DFT results

* Y4CoGa3 [Pmm2]: r2SCAN G-modulus 35.1 GPa, Young's modulus E 89.9 GPa, Poisson's ratio (μ) 0.28, theoretical density 5.59 g cm⁻³, incompressibility K 67.3 GPa, universal anisotropy factor AU 1.2
* BaNbS3 [P63/mmc]: r2SCAN real part of the relative permittivity at 633 nm 11, imaginary part of the dielectric function at 633 nm 5.7
* C8H14Br2N2O2 [P21/c]: r2SCAN+rVV10 C 2p electron count per atom (filled states) 2.7, barycentre of the filled part of the C 2p band referenced to the valence band edge Ev -4.60 eV, H 1s electron count per atom (filled states) 0.7, barycentre of the filled part of the H 1s band referenced to the valence band edge Ev -5.05 eV, O 2p electron count per atom (filled states) 4.7, barycentre of the filled part of the O 2p band referenced to the valence band edge Ev -2.49 eV
* LaAlO3 (lanthanum aluminate) [C2/c]: r2SCAN hole effective mass along the c axis 1.9 m_e, effective mass of holes normal to the (100) plane 4.0 m_e, hole effective mass along the b axis 14 m_e
* Li6OsO6 [R-3]: r2SCAN hole eff. mass (ab plane) 6.2 m_e, hole effective mass along the c axis 7.8 m_e
* NaYCdF6 [P3]: r2SCAN shifted to the HSE06 gap E_onset (direct absorption, α = 1/μm) 7.79 eV, computed absorption onset energy minus bandgap 0.32 eV, E_onset (direct absorption, α = 10/μm) 8.14 eV, α at 589 nm (direct transitions only) 0.00 per μm, theoretical maximum power conversion efficiency of a 0.5 μm thick solar cell from direct absorption 0.0 %
* YPdPt2Ga2 [P-3m1]: r2SCAN Ga 4s electron count per atom (filled states) 1.2, barycentre of the filled part of the Ga 4s band referenced to the Fermi energy -7.14 eV, Ga 4p electron count per atom (filled states) 2.2, barycentre of the filled part of the Ga 4p band referenced to the Fermi energy -3.76 eV
* CaIr2Zn4 [I4/mmm]: r2SCAN imaginary part of the interband dielectric function at 3 eV 8.8, imaginary part of the interband dielectric function at 5 eV 10